First-principles data

Crystal; System; Theory; Remark; ZPE correction to the reaction energy [eV]
otherwise bare Si(001)-(2×1); "reaction SiCl2* → SiCl* + Cl* (decomposition of an adsorbed fragment; the group's Cl moves to a surface Si atom that is bonded to its site) bridging neighbouring atoms of two dimers in one row (Si and Si), 2.36 nm² simulation cell"; r²SCAN+rVV10; a state with two lone dangling bonds may have a lower, spin-polarized form; 0.00